First-principles data

Crystal & Symmetry & Method & Result \\
\hline
Ca$_{5}$Cu$_{2}$Ir$_{2}$O$_{12}$ & #1 & r2SCAN+U & volume 13 Å³ per atom \\
NbVPt2 & Cmmm & r2SCAN & formation energy -0.6 eV per atom \\